Simulation summary

crystal, space group, case, method, remark, result
*HCN → *CN + *H over Ir(211), -, -, RPBE//rev-vdW-DF2, -, barrier height from the adsorbed reactant to the transition state 0.81 eV; transition-state energy relative to the gas-phase reactant -0.61 eV
sapphire (aluminum(III) oxide), -, "interstitial ruthenium atom (Ruᵢ), spin state with total moment 1 μB for defect charge +3 and 0 μB for defect charge +2, metastable form of the defect at charge +3", r²SCAN, such values missed their lab check, emission FWHM at 0 K for electron capture in charge state +3 0.73 eV
nitrogen substituting for oxygen in amorphous In₂O₃, -, "on a fourfold-coordinated O site with In neighbors at 2.06, 2.13, 2.21 and 2.44 Å in the defect-free host", HSE, "a learned potential made the glass; not checked against measurements, and a related check on crystals missed; a single hole may be bound too weakly; one site in one model", effective U parameter (correlation energy) -0.64 eV
the reaction Ru(Me-amd)2(CO)2* + O* → Ru(Me-amd)2(CO)* + CO2* on Ru(0001), -, "Me-amd: N,N'-dimethylacetamidinate", harmonic transition-state theory on r²SCAN+rVV10//rev-vdW-DF2, "the same calculation in rev-vdW-DF2 missed its lab check on barriers; only an estimate, as no saddle converged", "200 °C forward rate constant per site at unit coverages, log10(k/s⁻¹) -1.6; 300 °C forward rate constant per site at unit coverages, log10(k/s⁻¹) 0.9; 400 °C forward rate constant per site at unit coverages, log10(k/s⁻¹) 2.6; log10 k_b (s⁻¹ per site, unit coverages) at 300 °C 2.6"
Ag at the Σ3 [11̄0] symmetric tilt grain boundary with (111) boundary plane in bcc Mo, -, "substitutional solute on the Mo site, 1.45 atoms nm⁻²", r²SCAN, -, shortest Ag-Mo contact 2.87 Å; Ag solute Bader net charge -0.55 e; dilation normal to the GB plane relative to the clean GB 0.04 Å
hcp Co, P63/mmc, Ru on Co's site, RPBE, this method missed its lab check, "ΔE_f at a hydrostatic volume change ΔV/V_0 = -1.5% 68 meV; ΔE_f at a hydrostatic volume change ΔV/V_0 = +1.5% -67 meV; strain-induced change in formation energy, (001) biaxial strain of -2% 153 meV; strain-induced change in formation energy, (001) biaxial strain of +2% -136 meV; ΔE_f at -1% strain under uniaxial stress along [100] 21 meV; ΔE_f at +1% strain under uniaxial stress along [100] -20 meV"
aqueous Si-N acid hydrolysis of Si(NH₂)₂F-N(SiH₃)₂ (SiN cluster model) with H₃O⁺, -, "3 extra explicit H2O, [etchant] = 1 M, associative pathway", LC-ωPBE-D3(BJ)/SMD//B3LYP-D4, this method missed its lab check, "Gibbs free energy of TS4 (Si–O bond formation) relative to the separated reactants at 25 °C -40.6 kJ/mol; free energy of the adduct INT4 relative to the isolated reactants at 25 °C -59.6 kJ/mol; ΔG‡ of TS5 measured from the separated reactants (3 H transfers, 25 °C) -18.1 kJ/mol; free energy of intermediate 5 (adduct) at 25 °C with respect to the separated reactants -65.7 kJ/mol; TS6 Gibbs energy vs. free reactants (Si-N bond rupture, 25 °C) -47.3 kJ/mol; ΔG of the product complex vs. separated reactants (25 °C) -92.7 kJ/mol"
clean (111) surface of copper, -, "Si2Cl6 adsorbed on a full inhibitor layer of butanethiol (bound by BuSH → C4H9S* + ½ H2; 6.1 per nm²), less one molecule per cell,, 1.48 nm² supercell", rev-vdW-DF2//r²SCAN+rVV10, not checked against measurements, "molecular adsorption energy, E(surface + molecule) − E(surface) − E(molecule) -0.53 eV"
"Si(100)-(2×1), with one H on each dimer atom", -, "O atom (in C11H21O2; bonded to H and C; donating an H bond to O) of reacted 2,2,6,6-tetramethyl-3,5-heptanedione (enol) (turned into C11H21O2 (with H from the slab, on Si)), coverage 0.42 per nm²", HSE06 ΔSCF on r²SCAN+rVV10 geometries, "its lab check passed, but had no case like this; other products may be lower", "O 1s core ionization energy (relative to the vacuum level of the surface with no adsorbate, calibrated using one experimental peak) 537.21 eV"
OH-functionalized amorphous SiO₂ (4.1 groups/nm²), -, "reaction O-H* + SiH3Me → O-SiH2Me* + H2 (first ligand exchange), 1.45 nm² supercell", transition-state theory on RPBE//r²SCAN+rVV10, r2SCAN+rVV10 missed its lab check on barriers; one patch of a glass that a learned potential made, "log10 reaction rate (s⁻¹ per free site, from the gas, 1 Torr, 100 °C) -22.1; log10 reaction rate (s⁻¹ per free site, from the gas, 1 Torr, 200 °C) -17.2; log10 reaction rate (s⁻¹ per free site, from the gas, 1 Torr, 300 °C) -14.0; log10 reaction rate (s⁻¹ per free site, from the gas, 1 Torr, 400 °C) -11.7"
Au, Fm-3m, "in tension along [100], other stresses relaxed", r²SCAN, past the first instability in r2SCAN, shortest Au–Au bond length at peak stress among bonds present in the unstrained crystal 2.7 Å; maximum Au-Au distance at maximum stress among pairs that are neighbors at zero strain 3.33 Å
Ag, Fm-3m, "free-standing 1.55 nm diameter [100] nanowire, 45 atoms per repeat", RPBE on rescaled r²SCAN geometries, -, density of states at the Fermi level 0.279 states/(eV atom)